First-principles data

amorphous HfO2 with 6.7 OH per nm², reaction OH* + triazole → C2H2N3* + H2O (triazole = 1,2,4-triazole), 1.19 nm² cell, gas at 10 Pa by transition-state theory on r²SCAN+rVV10 (remark: not checked against measurements; one patch of a glass that a learned potential made) → Arrhenius activation energy of desorption of the gaseous product (250 °C) 0.68 eV, log10 of the prefactor of desorption of the gaseous product in s⁻¹ (250 °C) 17.2, log10 of the rate constant of desorption of the gaseous product in s⁻¹ (250 °C) 10.6
gaseous FSO3H, name: fluorosulfonic acid by binary-encounter-Bethe (BEB) theory on Hartree-Fock orbitals with an ωB97M-V threshold → peak total electron-impact ionization cross section 6.95 Å²
a 5-layer stack of BN in Ab Bc Cb Ba Ac stacking, sites lettered from the bottom, anions in capitals by rev-vdW-DF2 with spin-orbit coupling (remark: not checked against measurements) → mean electrostatic potential at layer 2's atoms minus layer 1's (from the bottom) 160.9 mV, mean electrostatic potential at layer 3's atoms minus layer 2's (from the bottom) 8.1 mV, mean electrostatic potential at layer 4's atoms minus layer 3's (from the bottom) 136.9 mV, mean electrostatic potential at layer 5's atoms minus layer 4's (from the bottom) 108.0 mV
Si–Ge bond oxidation by peracetic acid in water (SiH(GeH$_{3}$)$_{2}$–GeH$_{3}$ cluster model of SiGe), 3 further explicit waters, etchant at 1 mol/L, multistep oxidation by LC-ωPBE-D3(BJ)/SMD//B3LYP-D4 (remark: this method missed its lab check; ωB97M-V's barriers for Ge and SiGe are far above those from measured etch rates) → Gibbs energy barrier at 25 °C (largest rise from the reactants or any minimum reached first) 141.7 kJ/mol, log10 of the Eyring rate per bond in s⁻¹ (25 °C, 1 mol/L of etchant) -12.0
SiOCH model surface of methylated a-SiO$_{2}$ (2.8 Si-CH$_{3}$/nm², 1.4 OH/nm²), reaction [C5H7O2]* + MoO2Cl2 → Cl* + [C5H7O2]MoO2Cl* at a full inhibitor layer of acetylacetone (enol) (bound by Hacac + OH* → C5H7O2* + H2O; 0.7 per nm²), 1.45 nm² cell by r²SCAN+rVV10 (remark: not checked against measurements; one patch of a glass that a learned potential made; the slab may have a lower form) → reaction energy (from the separated reactants to the adsorbed products) 0.89 eV
ion-pair dissociation of gaseous Hf(NH$_{2}$) into Hf⁺ and NH$_{2}$⁻ by electron impact by r²SCAN-D4//ωB97X-D3(BJ) (remark: not checked against measurements; an atom's spin-orbit lowering may be too small) → thermochemical threshold energy at 0 K 10.36 eV
non-crystalline In–Ga–Zn oxide with [In]:[Ga]:[Zn] = 3:1:2, O atom (bonded to 1 In and 3 Zn at 1.94 to 2.13 Å), defect-free, quenched sample 4 by LAK on r²SCAN geometries (remark: such values missed their lab check; a learned potential made the glass) → quadrupole coupling C_Q of ¹⁷O -1.87 MHz
interstitial O in amorphous In-Ga-Zn oxide (In:Ga:Zn = 1:1:2), at a site where it rests at charge 0 as a peroxide ion, with O bonded to Zn at 1.96 Å, In at 2.16 Å, and O bonded to Zn at 2.00 Å, Zn at 2.25 Å by DD-PBE0 (remark: a learned potential made the glass; not checked against measurements, and a related check on crystals missed; one site in one model) → transition level below conduction band (0/-2) 1.26 eV, transition level above valence band (0/-2) 2.28 eV
gaseous α-terpinene, name: 1-isopropyl-4-methyl-1,3-cyclohexadiene by CCSD(T)//ωB97X-D3(BJ) → vertical ionization energy 7.83 eV, adiabatic ionization energy 7.56 eV
SiO$_{2}$ on pseudomorphic Si$_{0.75}$Ge$_{0.25}$(001) with the in-plane lattice constant of Si, Si dangling bond (backed by two Si and one Ge, a model of the Pb1 centre) near the interface, 1.0 Å into the Si0.75Ge0.25 from interface 1, total charge 0, reaction: Si• + HCl → Si-Cl + H by LC-ωPBE (remark: one path at one site in one model; not checked against measurements) → energy of the initial state relative to the neutral dangling bond alone and HCl in the gas 0.22 eV, energy of the final state relative to the neutral dangling bond alone and HCl in the gas 1.43 eV, reaction energy from separated reactants to separated products 1.40 eV
the reaction HCOOH* → COOH* + H* on Ru(10-15) by harmonic transition-state theory on optB88-vdW//rev-vdW-DF2 (remark: the same calculation in rev-vdW-DF2 missed its lab check on barriers; the saddle is mainly another motion than the bond's breaking) → log10 of the forward rate constant in s⁻¹ (200 °C) 11.7, log10 of the forward rate constant in s⁻¹ (300 °C) 11.9, log10 of the forward rate constant in s⁻¹ (400 °C) 12.1, log10 of the backward rate constant in s⁻¹ (300 °C, per site at unit coverages) 5.9, log10 of the reaction probability per collision from the gas (300 °C) 0.0
Σ11 (554)/(-1-18)[1-10] asymmetric tilt grain boundary in bcc Nb by r²SCAN (remark: this method missed its lab check) → grain boundary energy 1.238 J/m², excess volume per area 0.11 Å
pristine α-Al$_{2}$O$_{3}$(0001), Cl atom (bonded to Al of the surface; Cl-surface Al 2.13 Å) of the adsorbed product of the step HfCl3* → HfCl2* + Cl* (earlier: HfCl4 dissociates at its bond to Cl), coverage 0.73 per nm² by r²SCAN ΔSCF on r²SCAN+rVV10 geometries (remark: not checked against measurements; the product may have lower forms) → core-level Cl 2p3/2 binding-energy shift (relative to Cl bonded to Hf in gaseous HfCl4) -3.01 eV, initial-state part of the Cl 2p3/2 shift (relative to Cl bonded to Hf in gaseous HfCl4) -2.55 eV, final-state (screening) part of the Cl 2p3/2 shift (relative to Cl bonded to Hf in gaseous HfCl4) -0.46 eV
gaseous CrCl3, name: chromium trichloride by ωB97M-V without VV10//ωB97X-D3(BJ) → dipole moment 0.81 D
wurtzite AlN:Si with 12.5% cation-site substitution and 4.17% of cation sites vacant for charge compensation, stress-free, one quasi-random Al40Si6N48 cell, single domain by HSE (remark: not checked against measurements) → piezoelectric constant e33 1.52 C/m², piezoelectric constant e31 -0.55 C/m², piezoelectric constant e15 -0.32 C/m², piezoelectric constant e31,f of a clamped film -0.98 C/m²
rock-salt MgO supercell with 4 of its 16 Mg atoms replaced by Be, one quasi-random cell, (001) film clamped to the lattice of VN, space group P1, pseudocubic axes a ≤ b by DFT-LDA (remark: not checked against measurements) → lattice constant a 4.035 Å, lattice constant b 4.037 Å, lattice constant c 4.197 Å, volume per formula unit 17.08 Å³, largest deviation of a cell angle from 90° 1.3 degrees
gaseous CaCl2⁺, doublet, cation of: calcium dichloride by ωB97X-D3(BJ) → Ca-Cl distance (center to ligand) 2.481 Å, Cl-Ca-Cl angle 64 degrees
reaction Cu(Cp)* + O* → Cu* + cyclo[CH(O)CHCHCHCH]* on Cu(111) by r²SCAN+rVV10//rev-vdW-DF2 (remark: the same calculation in rev-vdW-DF2 missed its lab check; the saddle is only one stage's, and another may be higher; DFT didn't follow the whole path) → activation barrier from the separately adsorbed reactants 1.27 eV
gaseous NiCl2(OH2)⁻, in loosely held pieces, anion of: aquadichloronickel by ωB97M-V//ωB97X-D3(BJ) → ground-state spin multiplicity 2
TiN(111), with a full layer of O in the places of the next N, after adsorbing 19.4 Cl per nm², reaction 1/2 Cl2(g) → Cl(surface), 0.93 nm² cell by RPBE//r²SCAN+rVV10 (remark: not checked against measurements; a rebuilt layer, which a real surface needn't reach) → mean reaction energy (from zero up to this coverage) -0.88 eV, mean reaction energy (from 12.9 per nm² up to this coverage) -0.46 eV
aqueous scission of the scandium–oxygen bond in Sc(OH)$_{2}$(H$_{2}$O)-OSc(OH)$_{2}$(H$_{2}$O) (a molecular model for Sc$_{2}$O$_{3}$) by HF in the presence of H$_{3}$O⁺, 3 further explicit waters, etchant at 1 mol/L, its parts already together, a path on which the metal first binds the new group by LC-ωPBE-D3(BJ)/SMD//B3LYP-D4 (remark: this method missed its lab check; the metal has fewer neighbors than in many solids, so may react far more easily than its film; the metal may hold too few waters; ωB97M-V's barriers on metals are below measured ones; forms with a further bridge, which can be much lower, were left out) → Gibbs energy barrier at 25 °C (largest rise from the reactants or any minimum reached first) 55.0 kJ/mol, log10 of the Eyring rate per bond in s⁻¹ (25 °C, 1 mol/L of preassociated etchant) 3.2
w-Al$_{0.67}$Sc$_{0.33}$N(0001) capacitor (Pt(111) electrodes, shorted, V = 0), 8 cation planes thick, ordered alloy with zigzag chains of the rarer cation, fcc Pt strained to fit the film, abrupt single-domain model, with Si in place of all the outermost cations at its top interface, at the top electrode by r²SCAN+rVV10 (remark: this method missed its lab check; an electrode reconstructed; includes any change in the interface's bonding) → change in the electron barrier on polarization switching (pointing away from the electrode minus toward it) -0.70 eV, change in the electron barrier on polarization switching (pointing away from the electrode minus toward it, scaled to a thick film) -0.68 eV, effective screening length -0.028 Å
NiAl [Pm-3m], Ge on Ni's site by RPBE (remark: not checked against measurements) → formation energy relative to that of Ge's most stable site (extreme Ni-rich limit, where a native defect costs no energy) 2.20 eV, formation energy relative to that of Ge's most stable site (extreme Al-rich limit, where a native defect costs no energy) 0.39 eV, formation energy relative to that of Ge's most stable site (chemical potentials midway between their two extremes) 1.30 eV
an isolated pair of neutral Mn and Ru atoms, lowest electronic state found, spin-unrestricted by scalar-relativistic Hartree-Fock (remark: unlike r2SCAN's) → net number of unpaired spins (0.5 Å apart) 3, net number of unpaired spins (0.6 Å apart) 5, net number of unpaired spins (1.3 Å apart) 1, net number of unpaired spins (1.4 Å apart) 3, net number of unpaired spins (1.5 Å apart) 3
acid hydrolysis of the Si–O bond in the SiO$_{2}$ cluster model Si(OSiH$_{3}$)(OH)F-OSiH$_{3}$ by aqueous H$_{3}$O⁺, 3 further explicit waters, etchant at 1 mol/L, associative path by r²SCAN-D4/SMD//B3LYP-D4 (remark: this method missed its lab check; probably too high, as the hydronium must stay beside the bond) → Gibbs energy of the reactant complex relative to the separated reactants (25 °C) 32.2 kJ/mol, Gibbs energy of the first transition state relative to the separated reactants (Si-O forms, 25 °C) 62.3 kJ/mol, Gibbs energy of the first intermediate relative to the separated reactants (adduct, 25 °C) 62.0 kJ/mol, Gibbs energy of the second transition state relative to the separated reactants (2 H transfers, 25 °C) 73.0 kJ/mol, Gibbs energy of the second intermediate relative to the separated reactants (adduct, 25 °C) 74.8 kJ/mol, Gibbs energy of the third transition state relative to the separated reactants (Si-O breaks, 25 °C) 77.5 kJ/mol
gaseous Mo(CO), name: carbonylmolybdenum by binary-encounter-Bethe (BEB) theory on Hartree-Fock orbitals with an ωB97M-V threshold (remark: not checked against measurements; Hartree-Fock's electronic state may differ from DFT's) → total electron-impact ionization cross section at 8 eV 0.227 Å², total electron-impact ionization cross section at 10 eV 0.801 Å², total electron-impact ionization cross section at 12 eV 1.58 Å², total electron-impact ionization cross section at 15 eV 2.70 Å², total electron-impact ionization cross section at 20 eV 4.50 Å², total electron-impact ionization cross section at 30 eV 6.82 Å²
non-crystalline Al$_{3}$O$_{3}$N, one He atom, at one cell's bottleneck, in a ring of 5 Al, 1 N and 4 O atoms, centred 1.67 Å from the nearest atom of the undisturbed glass, closest contact He to O 2.00 Å by r²SCAN on r²SCAN+rVV10 geometries (remark: not checked against measurements; a learned potential made the glass) → barrier to permeation (highest point of the easiest path through the glass, relative to the free gas) 1.79 eV, barrier to diffusion (highest point of the easiest path through the glass, relative to the lowest site) 1.63 eV
zirconium nickel silicide (ZrNiSi) [Pnma], r2SCAN structure, axes b < a < c by r²SCAN + SOC → ballistic conductance per area (across the (001) plane) 0.0806 ×10¹⁵ S/m², ballistic conductance per area (across the (100) plane) 0.0619 ×10¹⁵ S/m², ballistic conductance per area (across the (010) plane) 0.0910 ×10¹⁵ S/m², ballistic conductance per area (across the (110) plane) 0.0868 ×10¹⁵ S/m², ballistic conductance per area (across the (101) plane) 0.0753 ×10¹⁵ S/m², ballistic conductance per area (across the (011) plane) 0.0901 ×10¹⁵ S/m²
W(110) (clean surface), WCl5 adsorbed on a full inhibitor layer of acetic acid (bound by AcOH → C2H3O2* + ½ H2; 7.4 per nm²), less one molecule per cell,, 1.48 nm² cell by transition-state theory on optB88-vdW//r²SCAN+rVV10 (remark: not checked against measurements; each molecule is taken to wait as the bound ion; the adsorbed precursor is ionized, so this holds only at about one per cell; with estimated vibrations) → Arrhenius activation energy of molecular desorption (400 °C) 1.29 eV, log10 of the rate constant of molecular desorption in s⁻¹ (250 °C) 4.5, log10 of the rate constant of molecular desorption in s⁻¹ (400 °C) 7.3, log10 of the rate constant of molecular desorption in s⁻¹ (550 °C) 9.0
isolated Ar⁰–La⁰ atom pair, lowest electronic state found, relative to the separate atoms by scalar-relativistic LDA (remark: not checked against measurements) → interaction energy (1.2 Å apart) 80.98 eV, interaction energy (1.3 Å apart) 56.01 eV, interaction energy (1.4 Å apart) 39.06 eV, interaction energy (1.5 Å apart) 27.18 eV, interaction energy (1.6 Å apart) 18.92 eV, interaction energy (1.8 Å apart) 9.126 eV
amorphous phase of InGaZnO$_{4}$ (270 K/ps quench), Ga atom (bonded to 4 O; 3.54 Å from the defect) at an O vacancy (charge +2; the missing O was bonded to 2 In and 1 Ga; nearest metals Ga at 1.9 Å, In at 2.4 Å, In at 2.6 Å, Ga at 3.5 Å and Ga at 3.5 Å) by r²SCAN (remark: not checked against measurements; a learned potential made the glass; without the cell's charged background, about 0.2 eV higher per unit of positive charge; with the core hole its sign may differ) → initial-state Ga 1s binding-energy shift (relative to its element's mean in the defect-free film) 0.69 eV, initial-state Ga 1s binding-energy shift (relative to the same atom without the defect) 0.03 eV
gaseous SiF2(NCO)⁻, singlet, anion of: difluoro(isocyanato)silicon by ωB97X-D3(BJ) → zero-point energy 0.496 eV, lowest harmonic wavenumber 37 cm-1, highest harmonic wavenumber 2332 cm-1